First-principles data

| crystal | space group | system | functional | remark | result |
|---|---|---|---|---|---|
| [Ce(P2O7)(H2O)6]⁻(aq) | - | square antiprismatic, doublet, ligand bound by 2 phosphoryl O; ligand, in any protonation state: pyrophosphate | B3LYP-D4/C-PCM with no outer waters | - | highest harmonic vibrational frequency 3840 cm^-1 |
| F adsorbed on clean HfN(100), coverage 2.5 nm⁻² | - | reaction 1/2 F2(g) → F(surface), lateral cell area of 0.81 nm² | RPBE//r2SCAN+rVV10 | not checked against measurements | coverage-averaged reaction energy, 0 → this coverage -4.97 eV; incremental reaction energy, averaged from 1.2 per nm² up to this coverage -4.93 eV |
| F-terminated rutile TiO2(110) with terminal and bridging fluorine densities of 5.2 and 5.2 nm⁻², respectively | - | etch step *TiF + HCl(g) → *TiF-Cl + H (on 1 O) (HCl splitting its H-Cl bond), lateral cell area of 1.15 nm² | transition-state theory on RPBE//r2SCAN+rVV10 | not checked against measurements; sensitive to the slab's thickness; the surface is metastable, as it has a lower form | log10 of the rate of passing over the activation barrier in s⁻¹ per available site, gas reactant at 1 Torr, 25 °C -26.6; log10 of the rate of passing over the activation barrier in s⁻¹ per available site, gas reactant at 1 Torr, 250 °C -14.2; log10 of the rate of passing over the activation barrier in s⁻¹ per available site, gas reactant at 1 Torr, 600 °C -7.5 |
| the reaction Ir(C2H5)(CO)3* → Ir(CO)3* + C2H5* on Ir(111) | - | - | harmonic transition-state theory on rev-vdW-DF2 | this method missed its lab check on barriers; a ligand is bound by another atom than usual | log10(k1/s⁻¹), forward step, T = 200 °C 1.9; log10(k1/s⁻¹), forward step, T = 300 °C 3.7; log10(k1/s⁻¹), forward step, T = 400 °C 5.0 |
| interstitial oxygen near the interface between amorphous HfO2 and the underlying amorphous InGa3Zn2O8 | - | in a-HfO2, 0.0 Å from interface 2, bonded to 2 O when q = +2 and to 2 Hf + 1 In + 1 Zn when q = -2 | HSE06 hybrid DFT | one site in one model; a metastable level; includes a wider rearrangement of the stack; the defect moves or rebonds away from this site; not converged with the cell's size; this method missed its lab check | trap energy ET − EV for the 0/-1 transition, with respect to the a-InGa3Zn2O8 valence band 2.02 eV; EC − Et (0/-1, a-InGa3Zn2O8) 0.84 eV; trap energy ET − EV for the 0/-1 transition, with respect to the a-HfO2 valence band 1.95 eV; EC − Et (0/-1, a-HfO2) 3.60 eV; trap energy ET − EV for the -1/-2 transition, with respect to the a-InGa3Zn2O8 valence band 1.52 eV; EC − Et (-1/-2, a-InGa3Zn2O8) 1.34 eV |
| gas-phase reaction of Cp2WH2 with TiCl4 to give Cp2W(H)Cl and TiHCl3 | - | - | ωB97M-V//ωB97X-D3(BJ) | - | Eckart tunneling coefficient of the highest-lying transition state at 100 °C 1; Eckart tunneling coefficient of the highest-lying transition state at 200 °C 1; Eckart tunneling coefficient of the highest-lying transition state at 300 °C 1; Eckart tunneling coefficient of the highest-lying transition state at 400 °C 1 |
| Ru(0001) with one fcc-bound H atom per top-layer Ru atom | - | Cl atom (bonded to Al; one of 2 alike) of intact adsorbed AlMeCl2, adsorption density 0.99 nm⁻² | r2SCAN ΔSCF on r2SCAN+rVV10 geometries | not checked against measurements | core-level Cl 2p3/2 binding-energy shift (relative to Cl bonded to Al in gaseous AlMeCl2, after adding the adsorbate-free surface's work function) -2.89 eV; initial-state part of the Cl 2p3/2 shift (relative to Cl bonded to Al in gaseous AlMeCl2, after adding the adsorbate-free surface's work function) -0.90 eV; final-state (screening) part of the Cl 2p3/2 shift (relative to Cl bonded to Al in gaseous AlMeCl2, after adding the adsorbate-free surface's work function) -1.99 eV |
| formation of W(OH)BrCl4 from WOCl4 and HBr via gas-phase addition | - | - | ωB97X-D3(BJ) | - | d(H–Br) of the broken bond in the product 2.76 Å; MBO of the broken H–Br bond in the product 0.00; length of the newly formed W–Br bond in the product 2.49 Å; Mayer bond order of the new W-Br bond in the product 1.00; length of the newly formed H–O bond in the product 0.97 Å; Mayer bond order of the new H-O bond in the product 0.91 |
| a-In2O3 | - | O atom (bonded to 4 In at 2.14 to 2.28 Å), quenched sample no. 7, free of defects | LAK on r2SCAN geometries | such values missed their lab check; a learned potential made the glass | ¹⁷O quadrupolar coupling constant C_Q 1.80 MHz |
| HfZrO4 | Pc | Si on Hf's site, net spin 1 μB at charge -1 and 0 μB at charge -2 | HSE06 + one-dimensional multiphonon theory | such values missed their lab check badly, and real capture can be far faster | electron capture cross section by direct multiphonon emission at 300 K for the defect in charge state -1 4e-17 cm²; electron capture cross section by direct multiphonon emission at 150 K for the defect in charge state -1 1e-17 cm²; electron capture cross section by direct multiphonon emission at 450 K for the defect in charge state -1 7.6e-17 cm²; electron trapping coefficient at 300 K via direct multiphonon emission, trap charge state -1 prior to capture 3.5e-10 cm³/s; thermal activation energy of σn near 300 K, electron capture at q = -1 0.05 eV |
| gas-phase DEA channel AlF3(thf) + e⁻ → AlF3⁻ + THF | - | thf: tetrahydrofuran | CCSD(T)//ωB97X-D3(BJ) | not checked against measurements | reaction threshold energy from thermochemistry at 0 K 0.76 eV |
| titanium diboride | P6/mmm | AlB2-type | r2SCAN meta-GGA | - | Bader charge of Ti on the site beside 12 B 1.51 e; net Bader atomic charge of B, site with 3 B nearest neighbors -0.75 e |
| gas-phase dissociative electron attachment e⁻ + WCl5(NEt2) → WCl5 + NEt2⁻ | - | - | ωB97M-V//ωB97X-D3(BJ) | not checked against measurements | reaction threshold energy from thermochemistry at 0 K 1.25 eV |
| the reaction CNH2* → NH2* + C* on Mo/Si-terminated tetragonal MoSi2(110) | - | - | rev-vdW-DF2 | this method missed its lab check | energy barrier for the surface reaction from the adsorbed initial state 1.27 eV |
| a-InGaZnO4 | - | O atom (bonded to 2 In, 1 Ga and 1 Zn; 2.59 Å from the defect) at an O vacancy (charge +2; the missing O was bonded to 2 Ga and 1 Zn; nearest metals Zn at 2.1 Å, Ga at 2.4 Å, Zn at 2.9 Å, Ga at 2.9 Å and In at 3.1 Å) | HSE06 on r2SCAN geometries | such values missed their lab check; a learned potential made the glass | ¹⁷O quadrupolar coupling constant C_Q -2.34 MHz |
| a-Ga2O3 | - | Ga atom (bonded to 4 O; 3.65 Å from the defect) at an O vacancy holding one H (charge +1; as H on metal; the missing O was bonded to 3 Ga; nearest metals Ga at 1.8 Å, Ga at 2.2 Å, Ga at 2.3 Å, Ga at 3.1 Å and Ga at 3.6 Å) | r2SCAN meta-GGA | not checked against measurements; a learned potential made the glass; without the cell's charged background, about 0.2 eV higher per unit of positive charge; with the core hole its sign may differ | initial-state Ga 1s core-level binding energy shift relative to the Ga average in the defect-free film 0.24 eV; initial-state Ga 1s core-level shift (CLS) from the same atom's binding energy in the pristine structure -0.06 eV |